Simulation summary

With DFT-PBE, we obtain for rhombohedral Li2 Nb1 P1 S6 (R3, no. 146) a ΔH_f of -0.66 eV/atom. With DFT-PBE, we obtain for a (010)-oriented monoclinic Al3 As4 Ga3 Sb2 surface (Cm, no. 8) (12.5 Å thick film) an E_vac − E_CBM of 4.05 eV. With HSE06@PBE, we obtain for neutral V_{O} (site 3 of 3) in orthorhombic Ge3 O8 Si1 (Immm, no. 71) (36-atom supercell) a theoretical largest spacing between adjacent energy levels near the Fermi level of 2.356 eV and a theoretical ε(lowest unoccupied) − ε(highest occupied) of 2.356 eV. With DFT-PBE, we obtain for a (110)-oriented tetragonal Cu1 In1 Te2 surface (I-42d, no. 122) (4.3 Å thick film) (remark: doubtful: it includes the strain energy of another functional's geometry) a surface energy per unit area of 0.22 J m⁻². With r2SCAN+D3(BJ), we obtain for a free-standing 2D crystal of brucite MgH2O2 (2 monolayers) an average electron effective mass of 0.82 mₑ. Calculations on the (0001) surface of beta-Ge3N4 (P63/m) (7.8 Å film) with DFT-r2SCAN yield an E_vac − E_CBM of 5.17 eV. Calculations on neutral Si_{Ge} in rhombohedral C1 Ge1 Si2 (R3m, no. 160) (28-atom host supercell, chemical potentials taken from the elemental phases) with DFT-PBE yield a formation energy of -0.32 eV. Calculations on trigonal Al1 Ga2 N4 Sc1 (P3m1, no. 156) with DFT-HSE06 yield a theoretical largest spacing between adjacent energy levels near the Fermi level of 3.572 eV and a theoretical ε(lowest unoccupied) − ε(highest occupied) of 3.572 eV. With WC, we obtain for N_{O} (site 4 of 4) in hexagonal Al1 Cu2 In1 O4 (P-6m2, no. 187) (with 4.17% nitrogen) (remark: doubtful) a net spin magnetization integrated over the cell of 0.394 μ_B and a largest local magnetic moment (spin contribution) of 0.065 μ_B. Calculations on neutral V_{Ge} (8-fold site) in C49 HfGe2 (30-atom supercell) with DFT-PBEsol yield a DOS within ~0.4 eV of E_F of 0.276 states/eV per atom. With DFT (LDA), we obtain for Ta_{Hf} (site 1 of 2) in trigonal Hf3 S8 Zr1 (P-3m1, no. 164) (1 of 9 replaced) (remark: doubtful: it includes the strain energy of another functional's geometry) an energy of substitution of 2.00 eV. Calculations on hexagonal Au5 Ba1 (P6/mmm, no. 191) with PET-OMAD-S (machine-learned potential) yield a ΔH_f of -0.27 eV/atom. With DFT-PBE, we obtain for monoclinic Rh3 Te4 (C2/m, no. 12) a DOS within ~0.4 eV of E_F of 0.561 states/eV per atom. With SevenNet-l3i5 (machine-learned potential), we obtain for BaSrHfTiO6 (F-43m) (remark: doubtful: the cell and its end members may not have kept one structure) a mixing energy relative to BaSrTi2O6 and BaSrHf2O6 in the R3m structure of 6.896 meV atom⁻¹. With DFT-PBE, we obtain for monoclinic Ge1 Na4 O6 Si1 (Cm, no. 8) an a of 6.234 angstrom, a cell parameter along the b axis of 10.79 angstrom, a c of 4.945 angstrom, a crystal density of 2.881 g/cc, an average nearest-neighbor distance ⟨d_NN⟩ of 1.896 angstrom and an interaxial angle β in the conventional cell of 90.12 °. Calculations on S_{N} in beta-TaNO (with 12.5% sulfur) with DFT-r2SCAN yield an a of 5.062 angstrom, a cell parameter along the b axis of 5.112 angstrom, a c of 5.324 angstrom, a ⟨d_NN⟩ (dopant site, 4-fold coordination) of 2.350 angstrom and a change in average atomic volume of 5.014 %.